formula; case; method; remark; mean bond length of Hf [Å]; shortest bond of Hf [Å]; effective coordination number of Hf; largest displacement of Hf from its ideal site [Å]; largest displacement of O from its ideal site [Å]
perovskite-type CaTiO3 in which barium replaces 4 of the calcium atoms and hafnium replaces 4 of the titanium atoms in 8 formula units; one quasi-random cell, stress-free, space group P1; r2SCAN+rVV10; not checked against measurements; 2.069; 2.003; 5.9; 0.13; 0.54